DFT results

Within r²SCAN, FrCsAt2 (P4/mmm) (-1.6% biaxial strain in the (001) plane) (remark: without LO-TO splitting) is found to have a highest optical phonon frequency at Γ of 56 cm-1.

PtPdNi<sub>4</sub> (F-43m, #216) was studied in WC (remark: doubtful), where its magnetic moment per atom equals 0.50 μ_B/atom.

CaCu<sub>2</sub>SiS<sub>4</sub> (I-42m, #121) (under uniaxial strain of +1.6% in the [100] direction) was studied in optPBE-vdW, where its lowest optical-branch frequency at the BZ center (negative for an imaginary mode) equals 56.62 cm-1.

Rb<sub>4</sub>Li<sub>4</sub>Te<sub>3</sub>Se (I4mm, #107) was studied in PET-OMat-S (machine-learned potential), where its bulk modulus equals 18 GPa.